Computed values

formula, space group, method, result
orthorhombic Li3MnFe2F12, Imm2, r2SCAN+U, formation energy -2.86 eV per atom
rhombohedral BHS, R-3, r2SCAN, density 2.20 g/cm³; cohesive energy 4.18 eV/atom